Simulation summary

We ran r2SCAN on neutral antisite Y on the Sc sublattice (site 2 of 5) in rhombohedral YSc5InN7 (#160) (42-atom cell, from the pure elements) and found that its formation energy E_f is 0.8 eV.

When tetragonal Hf4IrAuSi4 (#83) is calculated with HSE06 (remark: doubtful: it includes the strain energy of another functional's geometry), the E_f is -0.9 eV per atom.

We ran MS1 on substitutional F on the O site (site 4 of 5) in orthorhombic BaSrTa2O7 (#71) (1 in 28) (remark: doubtful: the moment doesn't fit the electron count, so bands are partly filled on this k-mesh) and found that its net spin magnetic moment per cell is 0.555 μ_B and its maximum atom-resolved spin moment is 0.131 μ_B.

When neutral antisite Sb on the As sublattice (site 1 of 4) in orthorhombic In4Al3As4Sb3 (#44) (28-atom cell, from the pure elements) is calculated with PET-MAD-S 1.6+D3(BJ) (machine-learned potential), the formation energy E_f is 0.5 eV.

When Mg2RuSn (P63/mmc) is calculated with MACE-MPA-0 (machine-learned potential), the elastic stiffness coefficient c44 is 33.24 GPa, the Poisson's ratio νH in the Hill approximation is 0.324, the aggregate compressional wave velocity VP is 4.548 km/s, the transverse wave speed cT in a polycrystalline solid is 2.320 km/s and the Debye temperature from elastic constants is 286.2 K.

When tetragonal Fe2Pt3Ni (110) (#123) (5.7 Å film) is calculated with HSE06 (remark: doubtful: the run may have ended in a false, metastable or unconverged electronic or spin state), the magnetic moment per atom is 1.5 μ_B/atom.

We ran r2SCAN on neutral antisite Zn on the Sc sublattice in tetragonal ScPt2Zn (#139) (32-atom cell, from the pure elements) and found that its formation energy E_f is 1.8 eV.

When the (001) facet of cubic PbS2 (lead(IV) sulfide) (#205) (10.3 Å film) is calculated with PET-MAD-S 1.6 (machine-learned potential), the specific surface energy is 0.2 J/m².

We ran HSE06 on substitutional Hf on the Nb site (site 1 of 2) in orthorhombic TiNb3Mo4 (#47) (8.33% Hf) and found that its DOS within ~0.4 eV of EF is 0.836 states/eV per atom.

We ran PBEsol on rhombohedral Y2Ni2Se (#166) and found that its lowest optical-branch frequency at the BZ center (negative for an imaginary mode) is 93.47 cm⁻¹.

We ran r2SCAN on substitutional Zn on the Au site (site 3 of 3) in orthorhombic MgPd2Au5 (#55) (1 in 20) and found that its DOS within ~0.4 eV of EF is 0.246 states/eV per atom.

We ran r2SCAN on orthorhombic Sr2LaF8 (001) (#71) (18.2 Å film) and found that its calculated band-gap energy is 0.0 eV.